Q: What does rVV10 give for an atomically thin sheet of PdCr2Te6 (No. 162) (1L)?
A: The net moment is 0.57 μB/atom.

Q: What does SCAN+rVV10 give for the (10-10) surface of Fe (No. 191) (film 4.5 angstroms in thickness)?
A: The net moment is 2.88 μB/atom.

Q: What does HSE06 give for Ni4Pt2Co3 (No. 12) (remark: doubtful: the cells may be in different spin or electronic states, so their differences needn't come from the stated change)?
A: The net moment is 1.13 μB/atom.

Task: estimate the r²SCAN result for a thin film exposing the (001) face of RhTi (~8 Å thick, outermost Rh replaced by Au).
Answer: net moment 0.10 μB/atom

Task: estimate the HSE06 result for the (001) surface of TiV2O5 (No. 63) (film 14.6 angstroms in thickness).
Answer: net moment 0.50 μB/atom

Q: What does HISS give for the (100) surface of LaCoGeN (P4/nmm) (3.8 Å film)?
A: The net moment is 0.45 μB/atom.

Q: What does HSE06 give for Rb2P2MnS6 (No. 14)?
A: The net moment is 0.45 μB/atom.

Task: estimate the PBEsol result for UOSe (No. 129).
Answer: net moment 0.66 μB/atom

Q: What does vdW-DF2 give for VTaHf (No. 156)?
A: The net moment is 0.14 μB/atom.

Task: estimate the PBEsol result for the (110) surface of Co3Zn (P4/mmm) (7.1 Å film).
Answer: net moment 1.17 μB/atom

Task: estimate the rVV10 result for an atomically thin sheet of Fe2NbTe3 (No. 11) (2-layer-thick film).
Answer: net moment 0.72 μB/atom

Task: estimate the r²SCAN result for Pt3Ni3Fe4V2 (No. 139).
Answer: net moment 1.13 μB/atom

Q: What does r²SCAN give for V2Ni10AsP (I4/mmm)?
A: The net moment is 0.24 μB/atom.

Q: What does HISS give for the (100) surface of NiCo2B (No. 82) (film 8.4 angstroms in thickness)?
A: The net moment is 1.04 μB/atom.

Task: estimate the LDA result for the (110) surface of half-Heusler BiPtCe (film 9.6 angstroms in thickness).
Answer: net moment 0.25 μB/atom

Task: estimate the r²SCAN result for Ni2SiO4 (Fd-3m).
Answer: net moment 0.57 μB/atom

Task: estimate the LDA result for RhSrO4 (No. 15).
Answer: net moment 0.28 μB/atom

Task: estimate the r²SCAN result for the (001) surface of Cr2W (No. 139) (film 13.2 angstroms in thickness) (remark: doubtful).
Answer: net moment 0.51 μB/atom

Task: estimate the HSE06 result for Al4Co6RhAg5 (No. 42).
Answer: net moment 0.63 μB/atom

Q: What does PBEsol give for the (11-20) surface of Ho2CF2 (No. 164) (film 7.2 angstroms in thickness)?
A: The net moment is 1.60 μB/atom.

Task: estimate the r²SCAN+rVV10 result for the (110) surface of Ni5Fe (No. 123) (film 6.9 angstroms in thickness).
Answer: net moment 1.15 μB/atom

Task: estimate the HISS result for the (001) surface of Fe4ScAs2 (No. 136) (film 9.3 angstroms in thickness).
Answer: net moment 1.59 μB/atom

Task: estimate the r²SCAN result for GdCu4Ga (F-43m).
Answer: net moment 1.17 μB/atom

Q: What does rev-vdW-DF2 give for VTiZr2Te8 (No. 12)?
A: The net moment is 0.11 μB/atom.